At the r²SCAN level, a Mn-for-Mg substitution in ringwoodite (Mg2SiO4) (1 in 16) shows a substitution energy of 2.5 eV. According to N12, a Mn-for-Co substitution in Ti3NbRu3Co (space group Amm2, No. 38) (1 in 4) (remark: doubtful: it includes the strain energy of another functional's geometry) has a substitution energy of -0.4 eV. According to PET-MAD-S 1.6 (machine-learned potential), a Sb-for-Si substitution in A15 Cr3Si (1 in 8) has a substitution energy of 2.7 eV. According to LDA, a P-for-Se substitution (site 3 of 4) in TaMo3S4Se4 (space group P1, No. 1) (1 in 8) (remark: doubtful: it includes the strain energy of another functional's geometry) has a substitution energy of 1.3 eV. At the r2SCAN+rVV10 level, a Re-for-Ti substitution in TiO2-II (space group Pbcn, No. 60) (1 in 8) shows a substitution energy of 5.8 eV. At the HSE06 level, V substituting for Sn in IrSn2 (space group Fm-3m) (1 in 16) (remark: doubtful) shows a substitution energy of -0.1 eV. At the MACE-MPA-0 (machine-learned potential) level, a Zn-for-Cr substitution in Na3CrH6 (space group R-3, No. 148) (1 in 7) shows a substitution energy of 1.7 eV. At the vdW-DF2 level, a Ni-for-Pt substitution in Ir2Pt (space group P-3m1, No. 164) (1 in 9) (remark: doubtful: it includes the strain energy of another functional's geometry) shows a substitution energy of -0.3 eV. At the PBEsol level, a P-for-As substitution in Na2RaAs2 (space group I4/mmm, No. 139) (1 in 18) shows a substitution energy of 0.2 eV. According to LDA, a Cd-for-Ni substitution (4-fold site) in CuCo3Ni2S8 (space group R3m, No. 160) (1 in 4) (remark: doubtful: it includes the strain energy of another functional's geometry) has a substitution energy of 0.9 eV. According to AM05, a Bi-for-Sb substitution in ordered In0.5Al0.5As0.75Sb0.25 (space group P3m1, No. 156) (1 in 4) (remark: doubtful: it includes the strain energy of another functional's geometry) has a substitution energy of 0.5 eV. According to PET-OMat-S (machine-learned potential), Rb substituting for Ba in LiBaAs (space group P-6m2) (1 in 8) has a substitution energy of 1.8 eV. According to PBEsol, Na substituting for Ca in CaNi2P2O8 (space group R-3) (1 in 4) (remark: doubtful) has a substitution energy of 3.8 eV. At the HSE06 level, a Tl-for-In substitution in Y6In2N (space group Fm-3m, No. 225) (1 in 8) shows a substitution energy of 0.3 eV. According to HSE06, a Br-for-S substitution (site 2 of 6) in KP2BiS6 (space group P21, No. 4) (1 in 24) has a substitution energy of 0.8 eV. According to SevenNet-0 (machine-learned potential), a Ni-for-Cu substitution in Hf3Cu (space group P4/mmm, No. 123) (1 in 8) has a substitution energy of -0.6 eV.